Simulation summary

Bi2AgRbSe4 in Cmc2_1 by r²SCAN+rVV10 => density 6.53 g/cm³, energy above competing phases 27 meV/atom, cohesive energy 3.09 eV/atom
VCr2LiO7 in P1 by r²SCAN+U => calculated band gap 0.68 eV
BeFe2O4 (beryllium ferrite) in Fd-3m by r²SCAN => largest atomic moment 3.88 μB, magnetisation 0.00 T, lead of parallel spins over the best other order -15 meV per magnetic atom
Sc4N2S3 in Pnnm by HSE06 => calculated least direct gap 2.16 eV, density 3.30 g/cm³, energy above competing phases 130 meV/atom
IrLuGe in Pnma by PBE => magnetic moment 0.00 μB per atom
Sr2PI in Fd-3m by HSEsol => formation energy -1.59 eV per atom
YbAg in Pm-3m by r²SCAN => density 9.86 g/cm³, energy above competing phases -34 meV/atom, cohesive energy 2.79 eV/atom, states at Fermi level 1.02 per eV per atom; vs measured: density 9.36 g/cm³ (high-temperature form, CsCl type, X-ray density, X-ray diffraction)
Cs3BAsP in Cc by HSE06 => volume 38.8 Å³ per atom
Ga3Sc5 in Pbam by r²SCAN => density 4.41 g/cm³, energy above competing phases 50 meV/atom, cohesive energy 4.14 eV/atom, states at Fermi level 0.68 per eV per atom
HgHf in Imma by r²SCAN => shear modulus 30 GPa, Young's modulus 83 GPa
CdCa2TeO6 in P2_1/c by r²SCANh => magnetic moment 0.00 μB per atom
PdRe4Ta12Se2 in I4/mmm, spin-paired calculation by r²SCAN+rVV10 => density 16.02 g/cm³, cohesive energy 7.84 eV/atom, states at Fermi level 0.714 per eV per atom
α-Cs2MoO4 in Pnma by an optimally tuned hybrid (PBE-based, with a spin-orbit correction) => calculated excess of the least direct gap over the band gap, by the optimally tuned hybrid 0.01 eV
NiFeN in P4/mmm by r²SCAN => bulk modulus 199 GPa
AgKO2 in Cmcm by PBE => formation energy -0.70 eV per atom
LiCa2Mg in P4/mmm by r²SCAN => volume 31.8 Å³ per atom
Mn3Li5O8 in C2/m by r²SCAN+U (remark: the magnetic order is undecided) => magnetic moment 0.62 μB per atom
LuAsO3 in R-3 by r²SCAN+rVV10 => formation energy -2.53 eV per atom
BeGeN2 in I-42d by HSE06 => magnetic moment 0.00 μB per atom
Zn2Ir2BaB in P4/mmm by r²SCAN => bulk modulus 105 GPa
Rb2NiF6 (rubidium hexafluoronickelate(IV)) in Fm-3m by r²SCAN+rVV10 => magnetic moment 0.00 μB per atom
Co2(PO4)(OH) (cobalt hydroxyphosphate) in Cc by r²SCAN => magnetic moment 0.00 μB per atom
Be4Ni3Co in P4/mmm by r²SCAN => magnetic moment 0.00 μB per atom
A-site-ordered perovskite V4Cu3LaO12, double counting: following, kelvin: 600 by PBEsol+DMFT at 600 K, paramagnetic => paramagnet's gap by DMFT 0.0 eV, mass enhancement by DMFT 1.5, electronic heat capacity coefficient γ by DMFT, per formula unit 25.6 mJ/(mol K²), paramagnet's largest lasting local moment along one axis by DMFT 0.3 μB, largest instantaneous local moment along one axis by DMFT 1.40 μB